{"compound": "trigonal Ni₂IrGa₃ (10-10) surface", "space_group": "P-3m1, trigonal", "system": "spin-restricted", "method": "r²SCAN", "E_vac − EF [eV]": 4.53}
{"compound": "cubic ThAuIn (100) surface", "space_group": "F-43m, cubic", "method": "r²SCAN", "E_vac − EF [eV]": 3.73}
{"compound": "monoclinic HgGeSe (10-1) surface", "space_group": "P2₁/m, monoclinic", "method": "r²SCAN+rVV10", "E_vac − EF [eV]": 4.38}
{"compound": "hexagonal ThGa₃ (10-11) surface", "space_group": "P6₃/mmc, hexagonal", "method": "r²SCAN", "E_vac − EF [eV]": 4.06}
{"compound": "hexagonal Hf₂TaW₃ (10-10) surface", "space_group": "P6₃/mmc, hexagonal", "method": "r²SCAN", "E_vac − EF [eV]": 4.04}
{"compound": "hexagonal EuAl₃ (11-24) surface", "space_group": "P6₃/mmc, hexagonal", "method": "r²SCAN", "E_vac − EF [eV]": 3.49}
{"compound": "LaReBeB3", "space_group": "Pbam", "system": "(010) surface", "method": "r²SCAN", "E_vac − EF [eV]": 3.34}
{"compound": "Mn2Ni3Si", "space_group": "P63/mmc", "system": "(11-22) surface", "method": "r²SCAN", "E_vac − EF [eV]": 4.42}
{"compound": "cubic Sc₄MgCu₃ (211) surface", "space_group": "Im-3m, cubic", "method": "r²SCAN", "E_vac − EF [eV]": 3.37}
{"compound": "D022 TaPt3", "space_group": "I4/mmm", "system": "(001) surface", "method": "r²SCAN", "E_vac − EF [eV]": 4.63}
{"compound": "orthorhombic Ca₆Au₅Sb (001) surface", "space_group": "Immm, orthorhombic", "method": "r²SCAN", "E_vac − EF [eV]": 2.84}
{"compound": "trigonal Hf₂Ru₅Ga₂ (01-16) surface", "space_group": "P-3m1, trigonal", "method": "r²SCAN", "E_vac − EF [eV]": 4.47}